Simulation summary

r²SCAN+rVV10 run on ThCN [C2/m] finished: magnetic moment = 0.0 μB/atom
rev-vdW-DF2 run on Ti2PoS3 [P-6m2] finished: density ρ = 5.34 g cm⁻³, DOS at the Fermi level = 1.00 per eV per atom
r²SCAN run on IrThSi [P63/mmc] finished: formation enthalpy = -1.1 eV per atom
a calculation of effective masses (r²SCAN on HSE06's structure, without spin-orbit coupling) run on Sn2CdMgO6 [Amm2] finished: effective hole mass mh* along the direction of smallest mass = 1.44 m₀, energy separation between the highest and second-highest valence bands at the VBM k-point = 0.29 eV, smallest vertical gap to the next band up among states near the conduction band edge = 3.30 eV, minimum energy spacing between the highest and second-highest valence bands near the band edge = 0.24 eV
HSE06 run on AlSr2SbO6 [P4/mmm] finished: calculated minimum direct energy gap = 3.43 eV, density ρ = 5.87 g cm⁻³, decomposition energy (negative if stable) = 57 meV per atom
DD-r²SCANH with spin-orbit coupling run on AgNaO [I4/mmm] finished: offset of the lowest direct gap above the band gap computed with DD-r²SCANH = 0.11 eV
r²SCAN run on Li2AuPSe4 [I-4] finished: r2SCAN electronic dielectric constant = 6.62
r²SCAN run on Pr4Sc5Rh7O24 [P21/c] (remark: without LO-TO splitting) finished: highest optical phonon frequency at Γ = 749 1/cm
r²SCAN+rVV10 run on MoTa2Ti [Fm-3m] finished: average volume per atom = 17 Å3/atom
r²SCAN run on ThZr(CN2)N2 [P-3m1] finished: average volume per atom = 15 Å3/atom
time-dependent r²SCAN run on IrRh [Fd-3m] finished: main peak position of the TDDFT energy-loss function = 34.1 eV
HSE06 run on PtSi4As2 [Cm] finished: calculated E_gap = 1.0 eV
r²SCAN+rVV10 run on C2H12B10 [C2/m] finished: average volume per atom = 9 Å3/atom
PBEsol, for the best-conducting or the mean polarisation run on ZnBaGe3 [I-4m2], wavelength: 800, thickness: 10 finished: energy ħω_pl of the lowest plasma resonance (highest-conductivity or mean polarisation) = 12.28 eV
r²SCAN run on Cs3CuAu2As2 [C2/m] finished: formation enthalpy = -0.5 eV per atom
r²SCAN+rVV10 run on CuK2Sb [Cmcm] finished: calculated minimum direct energy gap = 1.46 eV
r²SCAN run on CdAg2Cs2 [R-3m] finished: calculated E_gap = 0.0 eV
r²SCAN+rVV10 run on zinc-blende AlAs [F-43m] finished: lowest Γ-point optical vibrational wavenumber = 360 1/cm, highest phonon frequency at Γ with the non-analytical term correction = 401 1/cm
linear response in r²SCAN run on Li2AgIn [F-43m] finished: electron-phonon coupling constant λ = 0.41
r²SCAN+rVV10 run on Sr2AtIF2 [P4mm] finished: average volume per atom = 27 Å3/atom
r²SCAN run on K6HCl3 [P3m1] finished: photon-energy span of the optically clear window above the lowest-lying plasmon mode = 3.10 eV, width of the energy window where the principal components of Re ε differ in sign = 0.45 eV, C* = 87, L* value = 55, CIELAB red–green component = 14, yellowness (b*) = 86
LDA run on IrYC [P42/mmc] finished: magnetic moment = 0.0 μB/atom
r²SCAN run on rubidium lead fluoride (RbPbF3) [R3c] finished: formation enthalpy = -2.7 eV per atom
r²SCAN run on LiY2CBi [P4/mmm] finished: magnetic moment = 0.0 μB/atom